First-principles data

trigonal Cu2Co intermetallic (space group P-3m1) by HSE => net magnetic moment μ 0.7 μB/atom
tetragonal CaCuAl intermetallic (space group P4/nmm), on the lattice of CaPtAl by GGA-PBEsol => room-temperature resistivity 11 uOhm cm